Calculated properties

Crystal, Space group, Theory, Average DOS within approximately ±0.4 eV of the Fermi level [states/eV per atom]
Cu2Ag2Ru3, P-1, HSE06 hybrid DFT, 0.659